Calculated properties

- α-Ga2O3 (R-3c) with Nb on 3.12% of the Ga sites (1.3×10²¹ cm⁻³), periodic array of neutral dopants, at the undoped r2SCAN lattice, no spin-orbit coupling: LAK on r2SCAN geometries (remark: not checked against measurements) mean energy of the majority-spin Nb d level in the conduction band above the valence band edge 4.98 eV, bottom of the majority-spin niobium d band within the conduction band above the valence-band edge 4.95 eV, upper band edge of the majority-channel Nb d states in the conduction band relative to the VBM 5.00 eV, electron filling of the spin-majority Nb d-derived level in the conduction band 0.0 %, Nb-projected weight of the spin-majority Nb d states in the conduction band 79 %